{"compound": "hexagonal CsK2", "space_group": "P63/mmc", "method": "phonons alone in r2SCAN, at 300 K", "electron λ_mfp (300 K, r2SCAN) [nm]": 27.7}
{"compound": "tetragonal LaCoSi3", "space_group": "I4mm", "method": "r2SCAN", "enthalpy of formation [eV/atom]": -0.62}